Calculated properties

| Crystal | Symmetry | Case | Theory | Result |
|---|---|---|---|---|
| Nb2VN3 | R32 | - | MS2 | density of states within about 0.2 eV of the Fermi level 0.107 states/eV per atom |
| Fe2Pd3Pt2Ni | Amm2 | - | DFT (PBEsol) | density of states within about 0.2 eV of the Fermi level 1.052 states/eV per atom; spin polarisation near the Fermi level -38.40 %; largest spin moment on one atom 2.921 μB |
| ordered Ge0.8Si0.2C | R3m | - | OFR2 | density of states within about 0.2 eV of the Fermi level 0.157 states/eV per atom |
| Nb4MoIr3 | I4/mmm | - | HSE06 hybrid DFT | density of states within about 0.2 eV of the Fermi level 0.760 states/eV per atom |
| TaNi3 | Pmmn | biaxial ε_∥ = -1.5%, (001) plane | LAK | density of states within about 0.2 eV of the Fermi level 0.567 states/eV per atom |
| fluorite-type PtSn2 | - | - | r2SCAN+SOC | density of states within about 0.2 eV of the Fermi level 0.314 states/eV per atom; mean Fermi velocity 8.593 10⁵ m/s |
| PtPdHgIn | Pmmm | at 16 GPa | DFT (PBEsol) | density of states within about 0.2 eV of the Fermi level 0.417 states/eV per atom; mean Fermi velocity 6.748 10⁵ m/s |
| TaPd | P4/nmm | +3% biaxial strain in the (001) plane | r2SCAN meta-GGA | density of states within about 0.2 eV of the Fermi level 0.518 states/eV per atom; mean Fermi velocity 4.588 10⁵ m/s; energy relative to the unstrained cell 27.44 meV/atom; mean in-plane stress, positive in tension 8.757 GPa |
| zirconium ditelluride | P63mc | - | rVV10 | density of states within about 0.2 eV of the Fermi level 0.341 states/eV per atom; shear modulus (Hill average) 14.88 GPa; Young's modulus (Hill average) 38.01 GPa; elastic constant C11 64.73 GPa; elastic constant C12 16.12 GPa; elastic constant C13 14.54 GPa |
| Sc2AlSe | R3m | - | r2SCAN meta-GGA | density of states within about 0.2 eV of the Fermi level 0.602 states/eV per atom; mean Fermi velocity 3.184 10⁵ m/s |
| AgCo3Al4 | P4/mmm | - | DFT (PBEsol) | density of states within about 0.2 eV of the Fermi level 0.496 states/eV per atom; shear modulus (Hill average) 74.97 GPa; Young's modulus (Hill average) 194.3 GPa; elastic constant C11 273.4 GPa; elastic constant C12 95.05 GPa; elastic constant C13 135.1 GPa |
| TiTaSe4 | C2/m | - | rev-vdW-DF2 | density of states within about 0.2 eV of the Fermi level 0.468 states/eV per atom |
| Ti2Co2Al | Immm | - | HSE06 hybrid DFT | density of states within about 0.2 eV of the Fermi level 0.381 states/eV per atom; shear modulus (Hill average) 64.48 GPa; Young's modulus (Hill average) 172.3 GPa; Poisson's ratio (Hill average) 0.336; longitudinal speed of sound in a polycrystal 6.621 km/s; transverse speed of sound in a polycrystal 3.290 km/s |
| EuSrTi2O6 | I-42m | at 6 GPa | r2SCAN meta-GGA | density of states within about 0.2 eV of the Fermi level 0.670 states/eV per atom; spin polarisation near the Fermi level 83.45 %; largest spin moment on one atom 6.376 μB |
| SrVSb2 | R-3m | at the lattice parameters of SrZrSb2 | DFT (PBEsol) | density of states within about 0.2 eV of the Fermi level 1.009 states/eV per atom; mean Fermi velocity 2.120 10⁵ m/s; spin polarisation near the Fermi level 69.88 %; largest spin moment on one atom 1.626 μB |
| Y2ReRu2 | Immm | - | HSE06 hybrid DFT | density of states within about 0.2 eV of the Fermi level 0.367 states/eV per atom; shear modulus (Hill average) 44.62 GPa; Young's modulus (Hill average) 122.0 GPa; Poisson's ratio (Hill average) 0.368; longitudinal speed of sound in a polycrystal 4.765 km/s; transverse speed of sound in a polycrystal 2.179 km/s |